DFT results

GGA-PBE gives Cs2LaYZn2Te6 [C2/m] an average distance between La and its 6 nearest neighbours of 3.224 Å and an average distance between Y and its 6 nearest neighbours of 3.108 Å.
GGA-PBEsol gives LaYTa2O8 [Cm] an average distance between La and its 6 nearest neighbours of 2.389 Å and an average distance between Y and its 6 nearest neighbours of 2.280 Å.